Computed values

Compound & Space group & Theory & Remark & Energy of mixing ΔE_mix (reference states: BaAgZn2Ga and BaAgZn2Pb, both in space group Imm2) [meV/atom] \\
\hline
Ba2Ag2Zn4GaPb & No. 5 & MS1 & doubtful: it includes the strain energy of another functional's geometry & -13.69 \\